Within DD-PBE0 on HSE06 geometries, a Be–vacancy defect pair (Be_Ga–V_As) in zincblende GaAs (charge +1, spin 1/2, about Cs symmetry, nucleus: As with 4 Ga at 2.45 to 2.47 Å, 2.46 Å from the atom with the most spin, mean of 2 alike) (remark: this charge is never the stable one) is found to have a quadrupole coupling eQVzz/h of ⁷⁵As of 29.2 MHz and a net spin on the atom (in its Voronoi cell) of 0.039 electrons. Within r²SCAN with semicore states, an O atom (bonded to 1 Ga and 3 Zn at 1.89 to 2.09 Å) (the 3rd highest in coupling of 3 such) in amorphous Ga-Zn mixed oxide with a molar Ga-to-Zn ratio of 1:2 (pristine, quenched model 5) (remark: such values missed their lab check; a learned potential made the glass) is found to have a quadrupole coupling C_Q of ¹⁷O of -1.03 MHz.